Computed values

β-As₂Te₃ by r2SCAN+D4 → net spin moment 0.00 Bohr magnetons per atom
Nb-Sn compound Nb₃Sn [P4₂/n] by r²SCAN → net spin moment 0.00 Bohr magnetons per atom
strontium thulium sulfide (SrTm₂S₄) [Pnma] by r²SCAN (remark: 4f moments left out) → net spin moment 0.00 Bohr magnetons per atom
Mg-Rh compound Mg₃Rh [P6₃cm] by r²SCAN → net spin moment 0.00 Bohr magnetons per atom
In [Fm-3m] by r²SCAN → net spin moment 0.00 Bohr magnetons per atom
terbium nickel arsenide (Tb₃Ni₄As₄) [Immm] by r²SCAN (remark: 4f moments left out) → net spin moment 0.00 Bohr magnetons per atom
hafnium nickel silicide (Hf₂Ni₃Si) [P6₃/mmc] by r²SCAN → net spin moment 0.00 Bohr magnetons per atom
hafnium titanium oxide (HfTi₂O) [Cmmm] by r²SCAN → net spin moment 0.00 Bohr magnetons per atom
cobalt gold telluride (Co₂AuTe₄) [C2/m] by r2SCAN+rVV10 → net spin moment 0.00 Bohr magnetons per atom
Cu2ZnSiSe2S2 [P1] by r²SCAN → net spin moment 0.00 Bohr magnetons per atom
zinc molybdenum oxide (ZnMo₂O₄) [Ima2] by r²SCAN → net spin moment 0.00 Bohr magnetons per atom
Sc7Sb2Te2 [Imm2] by r²SCAN → net spin moment 0.00 Bohr magnetons per atom
Sr₁₆Mn₇SnMo₈O₄₈ [P-1] by r2SCAN+U (remark: the magnetic order is undecided) → net spin moment 0.04 Bohr magnetons per atom
Sc₂SiSe₄ [Fd-3m] by r2SCAN+rVV10 → net spin moment 0.00 Bohr magnetons per atom
iron aluminum silicide (Fe₃AlSi₂) [P6/mmm] by r²SCAN → net spin moment 0.00 Bohr magnetons per atom
gallium titanium oxide (Ga₂Ti₇O₆) [C2/m] by r²SCAN → net spin moment 0.00 Bohr magnetons per atom
Ge₁₅TaTe₈Se₈ [P1] by r²SCAN → net spin moment 0.00 Bohr magnetons per atom
Nb4SiC3 [P63/mmc] by r²SCAN → net spin moment 0.00 Bohr magnetons per atom
KGdCuO3 [C2/m] by r2SCAN+U+rVV10 → net spin moment 0.00 Bohr magnetons per atom
vanadium platinum germanide (V₆PtGe) [Pm-3] by OFR2 → net spin moment 0.00 Bohr magnetons per atom
sodium vanadium selenide (NaV₆Se₈) [R-3] by r2SCAN+rVV10 → net spin moment 0.00 Bohr magnetons per atom
Mg3P2 [P-3m1] by r2SCAN+rVV10 → net spin moment 0.00 Bohr magnetons per atom
potassium hafnium selenide (K₂Hf₃Se₆) [P-31m] by r²SCAN → net spin moment 0.00 Bohr magnetons per atom
lanthanum platinum selenide (La₄PtSe₃) [Cmmm] by r2SCAN+rVV10 → net spin moment 0.00 Bohr magnetons per atom